HSE06 run on Al2 In2 N7 Sc3 (R-3m, rhombohedral), point defect Zn_In, x_Zn = 16.7% (remark: doubtful) finished: net spin magnetization integrated over the cell = 0.111 μ_B, largest atomic spin magnetic moment = 0.007 μ_B
vdW-DF-C09 run on Hg2OCl (P-1), N substituting for O, 1 in 8 finished: net spin magnetization integrated over the cell = 1 μ_B, largest atomic spin magnetic moment = 0.843 μ_B
r²SCAN run on ordered Sr0.75Ca0.25HfO3 (Pm, monoclinic), point defect Ta_Hf (site 1 of 2), 1-in-8 replacement finished: net spin magnetization integrated over the cell = 1 μ_B, largest atomic spin magnetic moment = 0.404 μ_B
BLYP run on RbCaH3 (Pm-3m), Ag substituting for Ca, 1 in 8 finished: net spin magnetization integrated over the cell = 0.999 μ_B, largest atomic spin magnetic moment = 0.231 μ_B
r²SCAN run on wolframite-type InVO4 (P2/c, monoclinic), point defect Na_In, 1-in-4 replacement (remark: doubtful) finished: net spin magnetization integrated over the cell = 2 μ_B, largest atomic spin magnetic moment = 0.680 μ_B
PBEsol run on ordered Sc2Hf0.5Ti0.5O5 (Cm, monoclinic), neutral point defect V_Sc (site 3 of 4), calculated in a cell of 48 atoms finished: net spin magnetization integrated over the cell = 2.952 μ_B, largest atomic spin magnetic moment = 0.585 μ_B
PBEsol+SOC run on Na1 Rh1 Se2 (R-3m, rhombohedral), neutral point defect Rh_Na, calculated in a cell of 28 atoms finished: net spin magnetization integrated over the cell = 1.98 μ_B, largest atomic spin magnetic moment = 1.076 μ_B, maximum on-site orbital magnetic moment (absolute value) = 0.258 μ_B
LAK run on In2GaAl3P6 (P3m1), Pb substituting for In (site 1 of 2), 1 in 6 (remark: doubtful) finished: net spin magnetization integrated over the cell = 1 μ_B
WC run on B3 Cs1 H8 (Cmcm, orthorhombic), neutral point defect H_i, calculated in a cell of 72 atoms finished: net spin magnetization integrated over the cell = 1 μ_B, largest atomic spin magnetic moment = 0.082 μ_B
r2SCAN+D3(BJ)-ATM run on Ag1 F6 Ti1 (P-1, triclinic), neutral point defect Ag_i, calculated in a cell of 32 atoms finished: net spin magnetization integrated over the cell = 3 μ_B, largest atomic spin magnetic moment = 0.584 μ_B
SCAN run on Hf1 K2 O6 Te1 (Fm-3m, cubic), neutral point defect V_Hf, calculated in a cell of 40 atoms finished: net spin magnetization integrated over the cell = 3.931 μ_B, largest atomic spin magnetic moment = 0.341 μ_B
LDA run on CdZnS2 (Pmm2), As substituting for S (next to 4 Cd), 1 in 12 (remark: doubtful) finished: net spin magnetization integrated over the cell = 0.151 μ_B, largest atomic spin magnetic moment = 0.026 μ_B